Calculated properties

aqueous Nb-O scission with H2O2 as the etching species (no O-O cleavage, NbO(OH)2-ONbO(OH)2 cluster for Nb2O5), +3 explicit H₂O, c(etchant) = 1 mol/L, metal first coordinates the entering group, alternative to the most favorable path found | PBE0-D3(BJ)/SMD//B3LYP-D4 (remark: this method missed its lab check; the metal has fewer neighbors than in many solids, so may react far more easily than its film; the metal may hold too few waters; ωB97M-V's barriers on metals are below measured ones; forms with a further bridge, which can be much lower, were left out) | ΔG‡ at 25 °C (maximum rise in G from the reactants or any prior minimum) 45.2 kJ mol⁻¹
Si-H oxidation in SiH2(SiH3)-H by H2O2 with F⁻ in water (Si cluster model), 1 mol dm⁻³ preassociated etchant, 3 further water molecules treated explicitly, oxidation in more than one elementary step | DLPNO-CCSD(T)/CBS//B3LYP-D4 plus ωB97M-V/SMD solvation (remark: this method missed its lab check) | ΔG‡ at 25 °C (maximum rise in G from the reactants or any prior minimum) 119.8 kJ mol⁻¹ | log₁₀(k_TST/s⁻¹) per bond (25 °C, [preassociated etchant] = 1 M) -8.2
aqueous SiF3-NHBH2 + H3PO4 reaction (Si–N cleavage, SiBN cluster model), 3 additional explicit water molecules, 1 M etchant, associative mechanism | ωB97M-V/SMD//B3LYP-D4 (remark: this method missed its lab check; ωB97M-V's Si-N barriers are far below those from measured etch rates) | ΔG‡ at 25 °C (maximum rise in G from the reactants or any prior minimum) 62.0 kJ mol⁻¹ | log10 of the reaction rate per bond in 1/s from the Eyring equation at 25 °C with 1 M etchant 1.9 | Eyring log(k_2/M⁻¹ s⁻¹) per bond at 25 °C and infinite dilution 1.9
Si-O bond breaking by H3PO4 + H3O⁺ (aqueous, SiO_xN_y cluster model Si(NH2)3-OSiH3), extra explicit H2O: 3, etchant: 1 mol/L, preassociated, mechanism: associative, path: alternative to lowest found | ωB97M-V/SMD//B3LYP-D4 (remark: this method missed its lab check; a structure keeps a stray imaginary mode) | ΔG‡ at 25 °C (maximum rise in G from the reactants or any prior minimum) 77.2 kJ mol⁻¹
Si–N bond-breaking reaction of the SiCN model cluster Si(CH3)3-NHSiH3 with HF and H3PO4 in water, microsolvated by 3 additional H2O, c(preassociated etchant) = 1 mol/L, direct path without an adduct | PBE0-D3(BJ)/SMD//B3LYP-D4 (remark: this method missed its lab check; a lower path may exist; ωB97M-V's Si-N barriers are far below those from measured etch rates) | ΔG‡ at 25 °C (maximum rise in G from the reactants or any prior minimum) 39.7 kJ mol⁻¹ | log₁₀(k_TST/s⁻¹) per bond (25 °C, [preassociated etchant] = 1 M) 5.8
oxidation of GeH3-H at the Ge-H bond by aqueous H2O2 in the presence of NH3, +3 explicit H2O, [preassociated etchant] = 1 M, one-step oxidation | ωB97M-V/SMD//B3LYP-D4 (remark: this method missed its lab check; B3LYP-D4 and ωB97M-V disagree, so the saddle may be misplaced; probably too high, as this functional overestimates saddles with a long O-O bond; ωB97M-V's barriers for Ge and SiGe are far above those from measured etch rates) | ΔG‡ at 25 °C (maximum rise in G from the reactants or any prior minimum) 164.0 kJ mol⁻¹ | log₁₀(k_TST/s⁻¹) per bond (25 °C, [preassociated etchant] = 1 M) -15.9
oxidation of the Si–Ge bond in the SiGe cluster model Si(GeH3)(OH)2-GeH3 by H2O2 in aqueous solution, 2 extra explicit H2O, [etchant] = 1 M, multistep oxidation pathway | LC-ωPBE-D3(BJ)/SMD//B3LYP-D4 (remark: this method missed its lab check; a lower path may exist; ωB97M-V's barriers for Ge and SiGe are far above those from measured etch rates) | ΔG‡ at 25 °C (maximum rise in G from the reactants or any prior minimum) 105.7 kJ mol⁻¹ | log10 of the reaction rate per bond in 1/s from the Eyring equation at 25 °C with 1 M etchant -5.7
aqueous cleavage of the Hf-N bond of Hf(NH2)3-NHHf(NH2)3 (a cluster model of a nitrogen-rich nitride of Hf) by F⁻, microsolvated by 3 extra waters, 1 mol/L etchant, metal binds the entering ligand first | ωB97M-V/C-PCM//B3LYP-D4 (remark: this method missed its lab check; another path, with a much lower barrier, may be taken instead; the metal has fewer neighbors than in many solids, so may react far more easily than its film; the metal may hold too few waters; ωB97M-V's barriers on metals are below measured ones; forms with a further bridge, which can be much lower, were left out) | ΔG‡ at 25 °C (maximum rise in G from the reactants or any prior minimum) 68.0 kJ mol⁻¹ | log10 of the reaction rate per bond in 1/s from the Eyring equation at 25 °C with 1 M etchant 0.9
the aqueous cleavage of the Si-N bond of Si(NHSiH3)2(NH2)-NHSiH3 (a cluster model of silicon nitride) by HF with H3PO4, 3 further explicit waters, etchant at 1 mol/L, its parts already together, associative path | ωB97M-V/C-PCM//B3LYP-D4 (remark: this method missed its lab check; ωB97M-V's Si-N barriers are far below those from measured etch rates) | ΔG‡ at 25 °C (maximum rise in G from the reactants or any prior minimum) 42.6 kJ mol⁻¹ | log₁₀(k_TST/s⁻¹) per bond (25 °C, [preassociated etchant] = 1 M) 5.3
Si-O scission of Si(CF3)(OH)2-OSiH3 by HF2⁻ in water, modelling a low-k film or a silane-derived monolayer, 3 additional explicit water molecules, 1 M etchant, associative mechanism | ωB97M-V/C-PCM//B3LYP-D4 (remark: this method missed its lab check) | ΔG‡ at 25 °C (maximum rise in G from the reactants or any prior minimum) 32.2 kJ mol⁻¹ | log10 of the reaction rate per bond in 1/s from the Eyring equation at 25 °C with 1 M etchant 7.2
wet-etch step in which aqueous H3O⁺ cleaves the Si-Si bond of the Si cluster model SiH(SiH3)F-SiH3 by acid hydrolysis, 3 additional explicit water molecules, 1 M etchant, associative mechanism | ωB97M-V/SMD//B3LYP-D4 (remark: this method missed its lab check; probably too high, as the hydronium must stay beside the bond) | ΔG‡ at 25 °C (maximum rise in G from the reactants or any prior minimum) 157.8 kJ mol⁻¹ | log10 of the reaction rate per bond in 1/s from the Eyring equation at 25 °C with 1 M etchant -14.8 | Eyring log(k_2/M⁻¹ s⁻¹) per bond at 25 °C and infinite dilution -14.8
the aqueous cleavage of the Si-O bond of Si(OSiH3)(OH)2-OSiH3 (a cluster model of SiO2) by F⁻, no further explicit waters, etchant at 1 mol/L, associative path | LC-ωPBE-D3(BJ)/SMD//B3LYP-D4 (remark: this method missed its lab check; with so few waters the barrier may be far off) | ΔG‡ at 25 °C (maximum rise in G from the reactants or any prior minimum) 46.3 kJ mol⁻¹ | log10 of the reaction rate per bond in 1/s from the Eyring equation at 25 °C with 1 M etchant 4.7
the aqueous cleavage of the Ge-O bond of Ge(OH)3-OGe(OH)3 (a cluster model of GeO2) by HF2⁻, 6 further explicit waters, etchant at 1 mol/L, associative path | ωB97M-V/C-PCM//B3LYP-D4 (remark: this method missed its lab check) | ΔG‡ at 25 °C (maximum rise in G from the reactants or any prior minimum) 17.8 kJ mol⁻¹ | log10 of the reaction rate per bond in 1/s from the Eyring equation at 25 °C with 1 M etchant 9.7
aqueous cleavage of the Si-O bond of Si(C(CH3)3)(OH)2-OSiH3 (a cluster model of a low-k film or a silane's monolayer) by water, associative pathway in pure water, 3 extra explicit H2O | ωB97M-V/SMD//B3LYP-D4 (remark: this method missed its lab check) | ΔG‡ at 25 °C (maximum rise in G from the reactants or any prior minimum) 119.3 kJ mol⁻¹ | log10(k_Eyring/s⁻¹) per bond at 25 °C in pure water -8.1
the aqueous cleavage of the Hf-O bond of Hf(OH)3-OHf(OH)3 (a cluster model of HfO2) by HF with H3O⁺, 3 further explicit waters, etchant at 1 mol/L, its parts already together, an alternative to the lowest path found, a path on which the metal first binds the new group | ωB97M-V/SMD//B3LYP-D4 (remark: this method missed its lab check; the metal has fewer neighbors than in many solids, so may react far more easily than its film; the metal may hold too few waters; ωB97M-V's barriers on metals are below measured ones; forms with a further bridge, which can be much lower, were left out) | ΔG‡ at 25 °C (maximum rise in G from the reactants or any prior minimum) 51.6 kJ mol⁻¹
aqueous-phase, H3PO4-facilitated hydrolysis of the B-N linkage in the B(NH2)(OH)-NHB(NH2)2 cluster model of boron nitride, 3 additional explicit water molecules, 1 M etchant, associative pathway, not the lowest path found | ωB97M-V/C-PCM//B3LYP-D4 (remark: this method missed its lab check) | ΔG‡ at 25 °C (maximum rise in G from the reactants or any prior minimum) 69.2 kJ mol⁻¹